DFT (PBEsol) gives diffusion of interstitial Sn in ZnO (path: the lowest for long-range travel within one plane, charge +2) (remark: not checked against measurements) an activation barrier for hopping of 0.92 eV.

optB86b-vdW on r2SCAN geometries gives Co diffusing by the vacancy mechanism in hexagonal TaN [P-6m2, No. 187] (on Ta's site, paired with a vacancy of Ta) (remark: not checked against measurements; activation energies built on it missed their lab check) an in-plane migration barrier, (001) plane of 2.96 eV, an upper bound on the migration barrier for three-dimensional diffusion of 3.91 eV and a highest saddle-point energy for solute jumps, relative to the most stable solute–vacancy pair of 1.48 eV.

DFT (PBEsol) predicts that the Si vacancy on Si-terminated fluorite CoSi2(311) (ideal cut, lowest-energy termination) (remark: the same calculation in r2SCAN missed its lab check on pure metals' adatoms; this ideal face wouldn't be stable in equilibrium) has a migration energy along [0-11] of 0.40 eV and a ΔE<sub>f</sub> + ΔE<sub>m</sub> for diffusive transport along [0-11], stoichiometric crystal at 300 °C of 0.89 eV.

RPBE gives a missing Rh atom in the fcc Rh(331) surface (in a larger cell of 180 sites, ideal cut) (remark: the same calculation in r2SCAN missed its lab check on pure metals' adatoms) a migration energy along [-110] of 1.01 eV and a barrier height for migration crosswise to [-110] of 1.81 eV.

DFT (r2SCAN) gives diffusion of the Al interstitial or interstitialcy along the Σ5 (310)[001] symmetric tilt grain boundary in diamond-cubic Si (charge +1) (remark: not checked against measurements; no finite-size charge correction; not relaxed in its magnetic state) a migration energy along [1-30] of 0.81 eV and a minimum migration barrier over directions, relative to the bulk value of -0.71 eV.

DFT (r2SCAN) predicts that diffusion of the Si self-interstitial in bulk fluorite NiSi2 (remark: not checked against measurements; the defect's lowest form includes an antisite, and might come apart) has a barrier to migration of 1.14 eV.

DFT (PBEsol) predicts that the Al adatom on Al<sub>3</sub>Sc(111) (L12 structure, Al/Sc-terminated) (ideal cut) (remark: the same calculation in r2SCAN missed its lab check on pure metals' adatoms) has a saddle-point energy for migration relative to the initial site of 0.81 eV and a diffusion activation energy including the defect formation energy, for the stoichiometric crystal at 300 °C of 1.26 eV.

RPBE gives Ta on Si's site paired with one Si vacancy in tetragonal Ta<sub>2</sub>Si [I4/mcm, No. 140] (remark: the same calculation in r2SCAN missed its lab check on diffusion in compounds; a lower path may exist) a migration barrier perpendicular to the c axis of 5.93 eV and an activation energy for diffusion in the basal plane (formation + migration), stoichiometric crystal at 300 °C of 10.81 eV.

hybrid DFT (HSE06) gives diffusion of interstitial Sn in hexagonal La<sub>2</sub>O<sub>3</sub> (path: the lowest for long-range travel within one plane, charge 0) (remark: not checked against measurements) an activation barrier for hopping of 0.68 eV, a pressure derivative of the migration barrier, dE_m/dP of 2.0 Å3, a slope of migration energy vs. tensile biaxial strain in the (001) plane of 74 meV/%, a lowest (signed) strain coefficient of the migration energy among orientations, under uniaxial tension along [100] of -118 meV/% and a max. dE_m/dε over orientations (uniaxial stress ∥ [100], tensile ε > 0) of 158 meV/%.

HSE06 on r2SCAN geometries gives Cu migration by the interstitial mechanism in IrO2 [P42/mnm] (remark: not checked against measurements; a structure wasn't relaxed in its final electronic state; a hybrid on so coarse a k-mesh is unreliable in a metal) a migration energy along [001] of -0.03 eV.

DFT (r2SCAN) gives the aluminum vacancy on the Al/Rh-terminated (211) face of RhAl in the CsCl structure (ideal cut) (remark: this method missed its lab check on pure metals' adatoms; this ideal face wouldn't be stable in equilibrium) a migration energy along [01-1] of 1.66 eV, a ΔE<sub>f</sub> + ΔE<sub>m</sub> for diffusive transport along [01-1], stoichiometric crystal at 300 °C of 2.89 eV, a barrier height for migration crosswise to [01-1] of 2.91 eV and an effective diffusion barrier across [01-1], formation energy plus migration barrier, stoichiometric crystal at 300 °C of 4.14 eV.

DFT (r2SCAN) predicts that diffusion of interstitial Cl in anatase TiO<sub>2</sub> (path: the lowest for long-range travel within one plane, charge +1) (remark: not checked against measurements) has an activation barrier for hopping of 1.09 eV.

HSE06 on r2SCAN geometries gives diffusion of interstitial Ag in trigonal W<sub>2</sub>C [P-31m, No. 162] (remark: not checked against measurements; a hybrid on so coarse a k-mesh is unreliable in a metal) an in-plane migration barrier, (001) plane of 1.51 eV.

RPBE predicts that the adatom in the Mo/bcc-Mo(110) system (ideal cut) (remark: the same calculation in r2SCAN missed its lab check) has a migration energy along [001] of 0.56 eV, an activation energy for diffusion parallel to [001] (sum of formation and migration energies) of 1.61 eV, a barrier height for migration crosswise to [001] of 0.56 eV and an E<sub>f</sub> + E<sub>m</sub> for diffusion perpendicular to [001] of 1.61 eV.

DFT (PBEsol) predicts that vacancy-assisted diffusion of substitutional B on C sites in 4H-SiC (path: the lowest for long-range travel within one plane, charge +1) (remark: not checked against measurements) has an activation barrier for hopping of 4.89 eV.

optB86b-vdW on r2SCAN geometries predicts that Ru diffusing by the vacancy mechanism in cubic HfN [Fm-3m, No. 225] (on N's site, paired with a vacancy of N) (remark: not checked against measurements; activation energies built on it missed their lab check) has an E<sub>m</sub> (3D) of 3.12 eV and a highest saddle-point energy for solute jumps, relative to the most stable solute–vacancy pair of 1.99 eV.